Calculated properties

## Sr2RhAg [P4/mmm, #123]
DFT (r2SCAN) results
mean Bader charge (Sr): 1.25 e
mean Bader charge (Rh): -1.54 e
mean Bader charge (Ag): -0.96 e